Hg2STe in P-4m2
functional: MACE-MPA-0 (machine-learned potential)
formation energy: -0.1 eV/atom

magnesium oxide in Fm-3m, No. 225, +1% [111] uniaxial strain
functional: r²SCAN
hole mass (harmonic mean over directions): 0.910 m_e

Mo2Co in Fmmm, No. 69
functional: PBEsol
volume: 13 Å³/atom

KRbBrI in P4/mmm, No. 123, biaxially strained by +3.6% in the (001) plane
functional: revPBE+D3
computed smallest direct gap: 4.017 eV

Mo3WSe2Te6 in P3m1, No. 156, +3% [1-100] uniaxial strain
functional: rev-vdW-DF2
mean electron effective mass: 0.80 m_e

sapphire (alumina)
functional: rigid-ion Morse (force field)
lowest optical phonon at the zone centre (negative if imaginary): 257.0 cm⁻¹

fcc platinum
functional: EAM (force field)
shear modulus (Hill average): 62.08 GPa
Young's modulus (Hill average): 173.4 GPa
elastic constant C11: 341.7 GPa
elastic constant C12: 249.9 GPa
elastic constant C44: 76.02 GPa
observed: shear modulus = 61.2 GPa (fcc), Young's modulus = 171 GPa (face-centered cubic), C11 = 347 GPa (cubic, single crystal, 298 K), C12 = 251 GPa (fcc), C44 = 76.5 GPa (fcc)

V2Ti4ZrN7 in R3m, No. 160
functional: PBE
formation energy: -1.5 eV/atom